First-principles data

Crystal, Space group, Case, Method, Result
trigonal GaIn7Te3Se5, "P3m1, No. 156", "neutral tellurium antisite on the indium site (TeIn) (site 2 of 7), periodic cell with 48 atoms", HSE06+D3(BJ), calculated widest gap near the Fermi level 0.535 eV; calculated gap between filled and empty levels 0.535 eV; net spin moment of the cell 1 μB; largest spin moment on one atom 0.424 μB
monoclinic BaTeO4, "P21/c, No. 14", -, GW (G0W0@r2SCAN), calculated widest gap near the Fermi level 5.062 eV; calculated gap between filled and empty levels 5.062 eV